amorphous In-Ga oxide (In:Ga = 1:2), O atom (bonded to 1 In and 2 Ga; 3.31 Å from the defect) at interstitial H (charge +1; as a hydroxyl; nearest metals Ga at 2.5 Å, Ga at 2.6 Å, In at 2.7 Å, Ga at 2.7 Å and In at 2.9 Å) / LAK on r²SCAN geometries (remark: such values missed their lab check; a learned potential made the glass; includes a lasting rearrangement of the glass) / C_Q(¹⁷O): 5.05 MHz
low-density non-crystalline InGaZnO₄ (mass density 5.24 g/cm³), O atom (bonded to 1 In, 1 Ga and 1 Zn; 2.76 Å from the defect) at an O vacancy holding one H (charge +1; as H on metal; the missing O was bonded to 1 In, 2 Ga and 1 Zn; nearest metals Ga at 2.0 Å, Ga at 2.0 Å, Zn at 2.1 Å, In at 2.4 Å and Zn at 3.7 Å) / HSE06 on r²SCAN geometries (remark: such values missed their lab check; a learned potential made the glass; the structure isn't a minimum in HSE06) / C_Q(¹⁷O): -2.68 MHz
amorphous indium gallium zinc oxide with an atomic ratio of In:Ga:Zn = 4:1:1, O atom (bonded to 2 In and 1 Ga; to 3 In and 1 Ga without the defect; 2.80 Å from the defect) at an O vacancy holding two H (charge 0; as two H on metals; the missing O was bonded to 2 In, 1 Ga and 1 Zn; nearest metals Ga at 2.0 Å, In at 2.4 Å, Zn at 2.4 Å, In at 2.5 Å and In at 3.2 Å) / r2SCAN (remark: such values missed their lab check; a learned potential made the glass) / C_Q(¹⁷O): 4.83 MHz / asymmetry parameter η of the electric field gradient tensor: 0.33
amorphous indium gallium zinc oxide with an atomic ratio of In:Ga:Zn = 5:1:3, O atom (bonded to 2 In and 2 Zn; 3.32 Å from the defect) at an O vacancy (charge +2; the missing O was bonded to 1 Ga and 2 Zn; nearest metals Zn at 2.4 Å, Ga at 2.5 Å, Zn at 2.7 Å, Zn at 3.0 Å and Zn at 3.4 Å) / HSE06 on r²SCAN geometries (remark: such values missed their lab check; a learned potential made the glass; includes a lasting rearrangement of the glass) / C_Q(¹⁷O): -2.55 MHz
amorphous indium gallium zinc oxide with an atomic ratio of In:Ga:Zn = 3:1:2, O atom (bonded to 3 In; to 3 In and 1 Zn without the defect; 3.44 Å from the defect) at interstitial H (charge -1; as a hydroxyl; nearest metals Zn at 2.4 Å, Zn at 2.4 Å, Zn at 2.5 Å, In at 2.8 Å and In at 2.9 Å) / LAK on r²SCAN geometries (remark: such values missed their lab check; a learned potential made the glass; metals trap two of the electrons, and in HSE06 such forms are almost never as stable as charge +1; the sign means little, as η is near 1) / C_Q(¹⁷O): 3.80 MHz
amorphous indium gallium zinc oxide with an atomic ratio of In:Ga:Zn = 3:1:1, O atom (bonded to 1 In and 2 Zn; 3.03 Å from the defect) at interstitial H (charge -1; as a hydroxyl; nearest metals In at 2.6 Å, In at 2.6 Å, In at 3.2 Å, Ga at 3.3 Å and Zn at 3.7 Å) / HSE06 on r²SCAN geometries (remark: such values missed their lab check; a learned potential made the glass; metals trap two of the electrons, and in HSE06 such forms are almost never as stable as charge +1) / C_Q(¹⁷O): 4.89 MHz
amorphous In-Ga-Zn oxide (In:Ga:Zn = 5:1:6), O atom (bonded to 4 Zn at 1.89 to 2.09 Å), defect-free, quenched sample 3 / LAK on r²SCAN geometries (remark: such values missed their lab check; a learned potential made the glass) / C_Q(¹⁷O): -2.75 MHz
amorphous In-Ga-Zn oxide (In:Ga:Zn = 4:2:3), O atom (bonded to 3 In and 1 Ga; to 2 In and 1 Ga without the defect; 3.56 Å from the defect) at an O vacancy (charge +2; the missing O was bonded to 2 In, 1 Ga and 1 Zn; nearest metals Zn at 2.0 Å, In at 2.2 Å, Ga at 2.3 Å, In at 2.6 Å and Zn at 3.1 Å) / LAK on r²SCAN geometries (remark: such values missed their lab check; a learned potential made the glass) / C_Q(¹⁷O): 2.08 MHz
amorphous Ga-Zn oxide (Ga:Zn = 1:1), O atom (bonded to 1 Ga and 3 Zn; 2.62 Å from the defect) at interstitial H (charge +1; as a hydroxyl; nearest metals Ga at 2.2 Å, Zn at 2.4 Å, Zn at 2.5 Å, Zn at 2.6 Å and Ga at 2.7 Å) / r2SCAN (remark: such values missed their lab check; a learned potential made the glass; the sign means little, as η is near 1) / C_Q(¹⁷O): -3.77 MHz / asymmetry parameter η of the electric field gradient tensor: 0.92
amorphous indium gallium zinc oxide with an atomic ratio of In:Ga:Zn = 2:1:2, O atom (bonded to 1 In, 1 Ga and 1 Zn; 2.60 Å from the defect) at interstitial H (charge -1; as a hydroxyl; nearest metals Zn at 2.6 Å, In at 2.7 Å, In at 2.7 Å, Zn at 2.9 Å and In at 2.9 Å) / r2SCAN (remark: such values missed their lab check; a learned potential made the glass; it may ionize in a larger cell; metals trap two of the electrons, and in HSE06 such forms are almost never as stable as charge +1) / C_Q(¹⁷O): 4.75 MHz / asymmetry parameter η of the electric field gradient tensor: 0.58
amorphous In-Ga-Zn oxide (In:Ga:Zn = 1:4:1), O atom (bonded to 2 Ga and 1 Zn; 3.34 Å from the defect) at interstitial H (charge +1; as a hydroxyl; nearest metals Ga at 2.5 Å, Zn at 2.5 Å, In at 3.0 Å, Ga at 3.4 Å and In at 3.4 Å) / r2SCAN (remark: such values missed their lab check; a learned potential made the glass; the sign means little, as η is near 1) / C_Q(¹⁷O): 4.42 MHz / asymmetry parameter η of the electric field gradient tensor: 1
amorphous-phase In₂O₃, O atom (bonded to 4 In; 2.99 Å from the defect) at an O vacancy (charge 0; the missing O was bonded to 3 In; nearest metals In at 1.7 Å, In at 2.0 Å, In at 2.6 Å, In at 3.8 Å and In at 3.8 Å) / LAK on r²SCAN geometries (remark: such values missed their lab check; a learned potential made the glass; it may ionize in a larger cell) / C_Q(¹⁷O): -1.67 MHz